Calculated properties

Q: What does r2SCAN give for Cu2MgInSe4 [I-4]?
A: The calculated band-gap energy is 0.00 eV.

Q: What does r2SCAN give for ZnAu2F8 [P21/c]?
A: The calculated band-gap energy is 2.31 eV.

Task: estimate the r2SCAN+rVV10 result for LaScCu4 [P6/mmm].
Answer: calculated band-gap energy 0.00 eV

Task: estimate the G0W0 with spin-orbit coupling result for VO(AsO4) [P21/c].
Answer: calculated band-gap energy 4.38 eV